DFT results

Crystal & Space group & Method & Formation energy [eV per atom] \\
\hline
Sr2NF & R-3m & HSE06 & -1.9 \\
Bi2Mg5NiO9 & Aem2 & r2SCAN+U & -2.3 \\
TbMg2Ni & Cmcm & r²SCAN & -0.2 \\
CdSnO2(OH)2 & C2/m & r2SCAN+rVV10 & -1.4 \\
Ti2Al2N & P-3m1 & r²SCAN & -1.0 \\
PbBiGaHf2Ti3O16 & P-1 & r2SCAN+rVV10 & -2.7 \\
Sc2MgC & P3m1 & r²SCAN & -0.4 \\
CrRuB8 & P21212 & r²SCAN & -0.2 \\